First-principles data

Within r2SCAN, the (11-20) wurtzite indium antimonide surface (6.9 Å thick film) is found to have a mean distance to the nearest neighbour of 2.825 Å, a distance between the film's outermost nuclei of 5.133 Å and a shortest distance between two atoms of 2.807 Å.
Within PBE, the (100) ordered AlAs0.5Sb0.5 surface (P-4m2) (19.1 Å thick film) is found to have a mean distance to the nearest neighbour of 2.558 Å, a distance between the film's outermost nuclei of 17.75 Å and a shortest distance between two atoms of 2.445 Å.
Within PBE, the (001) surface of pyrite-type OsS2 (Pa-3) (11.3 Å film) is found to have a mean distance to the nearest neighbour of 2.279 Å, a distance between the film's outermost nuclei of 9.742 Å and a shortest distance between two atoms of 2.221 Å.
the (010) Bi3Lu3NiPt2 surface (Imm2) (6.9 Å thick film) was studied in PBEsol, where its mean distance to the nearest neighbour equals 2.729 Å, its distance between the film's outermost nuclei equals 4.922 Å and its shortest distance between two atoms equals 2.646 Å.
Within PBEsol, the (100) titanium dioxide-II surface (Pbcn) (9.1 Å thick film) is found to have a mean distance to the nearest neighbour of 1.837 Å, a distance between the film's outermost nuclei of 8.854 Å and a shortest distance between two atoms of 1.769 Å.
Within PBE, the (100) surface of Co2NiSi6 (Immm) (3.8 Å film) is found to have a mean distance to the nearest neighbour of 2.299 Å, a distance between the film's outermost nuclei of 2.145 Å and a shortest distance between two atoms of 2.288 Å.
Within PBEsol, the (010) surface of GeSiO4 (Pc) (7.1 Å film) is found to have a mean distance to the nearest neighbour of 1.628 Å, a distance between the film's outermost nuclei of 6.306 Å and a shortest distance between two atoms of 1.621 Å.
A nanosheet of CdCl2 (cadmium chloride) (R-3m) (number of layers: 1) was studied in r2SCAN+D3(BJ), where its mean distance to the nearest neighbour equals 2.645 Å, its height between the outermost atoms equals 2.907 Å and its lattice constant a equals 3.828 Å.
Within PBE, the (100) surface of In4GaP2As3 (Imm2) (4.2 Å film) is found to have a mean distance to the nearest neighbour of 2.522 Å, a distance between the film's outermost nuclei of 3.084 Å and a shortest distance between two atoms of 2.437 Å.
A nanosheet of ordered GeS0.25Se0.25Te0.5 (Pm) (number of layers: 1) was studied in rev-vdW-DF2, where its mean distance to the nearest neighbour equals 2.599 Å, its height between the outermost atoms equals 8.707 Å, its lattice constant a equals 4.037 Å and its lattice constant b equals 4.305 Å.
The (100) face of TiSi (titanium monosilicide) (Cmmm) (10.9 Å thick film) was studied in PBEsol, where its mean distance to the nearest neighbour equals 2.615 Å, its distance between the film's outermost nuclei equals 9.120 Å and its shortest distance between two atoms equals 2.591 Å.
A nanosheet of 1T-chromium ditelluride (3L) was studied in rev-vdW-DF2, where its mean distance to the nearest neighbour equals 2.684 Å, its height between the outermost atoms equals 15.45 Å and its mean spacing of the layers equals 6.130 Å.
The (100) surface of Sc3CoC4 (Immm) (8.5 Å film) was studied in r2SCAN, where its mean distance to the nearest neighbour equals 1.837 Å, its distance between the film's outermost nuclei equals 6.814 Å and its shortest distance between two atoms equals 1.340 Å.
Within PBE+D3(BJ), a nanosheet of NbS2Se2Sn (P2/m) (2L) (remark: doubtful: the cells may differ in a second way, such as a distortion that only some of them made, so their differences needn't come from the stated change) is found to have a mean distance to the nearest neighbour of 2.512 Å, a height between the outermost atoms of 8.934 Å and a mean spacing of the layers of 5.835 Å.
A sheet of WVS4 (C2/m) (1 layer) was studied in PBE+D3(BJ), where its mean distance to the nearest neighbour equals 2.366 Å, its height between the outermost atoms equals 3.064 Å, its lattice constant a equals 3.157 Å and its lattice constant b equals 5.480 Å.
the (010) GePdPtSi surface (Pmc21) (18.3 Å thick film) was studied in PBEsol, where its mean distance to the nearest neighbour equals 2.444 Å, its distance between the film's outermost nuclei equals 16.99 Å and its shortest distance between two atoms equals 2.362 Å.
Within PBE, a (100) film of TiPt (about 9 Å thick, with Pd for the outermost Pt) is found to have a mean distance to the nearest neighbour of 2.696 Å, a height between the outermost atoms of 7.342 Å and a distance from a replaced site to the nearest atom of the rest of the film of 2.694 Å.
the (001) orthorhombic calcium titanate surface (Pnma) (10.7 Å thick film) was studied in PBEsol, where its mean distance to the nearest neighbour equals 1.947 Å, its distance between the film's outermost nuclei equals 9.847 Å and its shortest distance between two atoms equals 1.760 Å.
Within PBE, the (010) surface of LaLuO3 (P21/m) (3.8 Å film) is found to have a mean distance to the nearest neighbour of 2.145 Å, a distance between the film's outermost nuclei of 2.529 Å and a shortest distance between two atoms of 2.061 Å.
Within PBEsol, the (001) face of CrB (chromium monoboride) (Cmcm) (4.3 Å thick film) is found to have a mean distance to the nearest neighbour of 1.923 Å, a distance between the film's outermost nuclei of 2.897 Å and a shortest distance between two atoms of 1.745 Å.
Within PBE, the (110) surface of WMoGe2Si2 (C2/m) (12.2 Å film) is found to have a mean distance to the nearest neighbour of 2.604 Å, a distance between the film's outermost nuclei of 11.18 Å and a shortest distance between two atoms of 2.534 Å.
The (10-10) surface of NiAs-type SnCu (P63/mmc) (3.6 Å film) was studied in PBEsol, where its mean distance to the nearest neighbour equals 2.531 Å, its distance between the film's outermost nuclei equals 1.807 Å and its shortest distance between two atoms equals 2.490 Å.
Within PBEsol, the (100) Cu2PS2Sc surface (I4/mmm) (7.3 Å thick film) is found to have a mean distance to the nearest neighbour of 2.312 Å, a distance between the film's outermost nuclei of 6.361 Å and a shortest distance between two atoms of 2.183 Å.
Within rev-vdW-DF2, a nanosheet of Sc2Se2Te (R3m) (2L) is found to have a mean distance to the nearest neighbour of 2.739 Å, a height between the outermost atoms of 16.08 Å and a mean spacing of the layers of 9.616 Å.